## V8W (I4/mmm), (101) surface, 11.3 Å film
r2SCAN+D3(BJ) results
work function φ: 3.9 eV

## TaWS3Se (Pm), neutral H interstitial, 24-atom cell, from the pure elements
HSE06+D3(BJ) results
remark: doubtful: it includes the strain energy of another functional's geometry
defect formation enthalpy ΔHf: -0.4 eV

## NbZrSb (Fmmm)
r2SCAN results
bulk modulus B0: 134 GPa

## Ga4Cu2P2SeS3 (C2)
PET-OMAD-S (machine-learned potential) results
heat of formation: -0.5 eV atom⁻¹

## Al2Ga2S2Te3Se (P1)
PBEsol results
heat of formation: -0.5 eV atom⁻¹

## PuK2Cl6 (C2/m), (001)-oriented surface, 12.0 Å film
PET-OMat-S (machine-learned potential) results
remark: doubtful: the cells may differ in a second way, such as a distortion that only some of them made, so their differences needn't come from the stated change
surface energy σ: 0.1 J/m2

## Pd3Pt4 (Immm), (010)-oriented surface, 5.9 Å film
LDA results
work function φ: 5.7 eV

## rock-salt InN (Fm-3m), Ag substituting for In, 1 in 16
PBEsol results
average DOS within approximately ±0.4 eV of the Fermi level: 0.228 states/eV per atom

## RhTa6Zr2 (Immm)
HSE06 results
average DOS within approximately ±0.4 eV of the Fermi level: 0.867 states/eV per atom
ΔH_mix relative to Zr8Rh (I4/mmm) and Ta8Rh (I4/mmm): 120.2 meV atom⁻¹

## chalcopyrite CdGeAs2 (I-42d), Si substituting for As, 1 in 16
PBEsol results
ΔE_sub: 1.1 eV

## V2CaO5 (P2_1/m), Co on the Ca site (Co_Ca), 1 in 4
HSE06 results
calculated max. energy gap near EF: 2.813 eV
calculated occupied-unoccupied gap: 2.813 eV
net spin magnetisation per cell: 3 Bohr magnetons
largest local spin magnetic moment μ_spin: 2.676 Bohr magnetons

## GaPSSe3 (P1), neutral P vacancy (V_P), 36-atom cell
PBEsol results
net spin magnetisation per cell: 0.998 Bohr magnetons
largest local spin magnetic moment μ_spin: 0.195 Bohr magnetons

## Zn2Ca3Si4 (C2/m)
MACE-MPA-0 (machine-learned potential) results
cell volume per atom: 21 Å3/atom

## Al3PdRh2 (P4/mmm)
MVS results
average DOS within approximately ±0.4 eV of the Fermi level: 0.331 states/eV per atom

## Ni2CoMoSi5 (Imm2)
optPBE-vdW results
remark: doubtful: it includes the strain energy of another functional's geometry
heat of formation: -0.2 eV atom⁻¹

## Ni2Ca3Sr5S12 (R32)
optPBE-vdW results
calculated VBM–CBM gap: 0.4 eV

## sanguite (CuKCl3), (010)-oriented surface, 13.7 Å film
r2SCAN results
remark: not the ground state
electron affinity: 4.9 eV

## PtLa2Se (P6_3/mmc)
PBEsol results
average DOS within approximately ±0.2 eV of the Fermi level: 0.468 states/eV per atom
polycrystalline shear modulus in the Voigt-Reuss-Hill approximation: 28.09 GPa
Young's modulus E in the Hill approximation: 74.45 GPa
second-order elastic constant C11: 101.1 GPa
second-order elastic constant C12: 46.34 GPa
second-order elastic constant C13: 53.53 GPa

## ordered Sn0.25Si0.25Ge0.5 (Imm2), (110)-oriented surface, 11.8 Å film, hydrogen-capped
HSEsol results
calculated minimum direct band gap: 1.707 eV

## CrNb3 (Fm-3m), neutral Nb antisite on the Cr site (Nb_Cr), 32-atom cell
LDA results
average DOS within approximately ±0.4 eV of the Fermi level: 1.279 states/eV per atom

## GaLaSe2 (Pm)
M08-HX results
calculated max. energy gap near EF: 2.850 eV
calculated occupied-unoccupied gap: 2.850 eV

## PtCaAs (Pmc2_1), Ba on the Ca site (Ba_Ca) (next to 4 As and 6 Pt), 1 in 8
PET-OMAD-S (machine-learned potential) results
ΔE_sub: 0.6 eV

## Fe4Ru8MgInGa2 (I4/mmm)
MACE-MPA-0 (machine-learned potential) results
cell volume per atom: 14 Å3/atom

## KLaSiSe4 (P21), In substituting for Si, 1 in 4
PBEsol results
calculated max. energy gap near EF: 1.560 eV
calculated occupied-unoccupied gap: 0.000 eV